First-principles data

RPBE gives Zr substituting for Al at the Σ5 (210)[001] symmetric tilt grain boundary in CsCl-type NiAl (areal density of 1 Zr per 0.37 nm² of interface, extension normal to the interface at 0 K, in-plane cell vectors frozen, 88-site bicrystal, minimum width 5.7 Å, interfaces 14 Å apart, strain relative to the Zr-free bicrystal length, tensile stress positive) a normal traction at 14.25% strain of 16.2 GPa.
r2SCAN predicts that the (10-15) symmetric tilt grain boundary about [1-210] in h.c.p. Ru (0 K tensile test along the boundary normal without Poisson contraction, 60-site bicrystal, smallest width 2.7 Å, boundary separation 12 Å, cutoff energy 450 eV, strain referenced to the pristine bicrystal length, tensile positive) (remark: not fully relaxed) has a normal traction at 10.5% strain of 19.1 GPa, a normal traction at 12% strain of 19.4 GPa, a normal traction at 15% strain of 18.3 GPa and a normal traction at 18% strain of 19.8 GPa.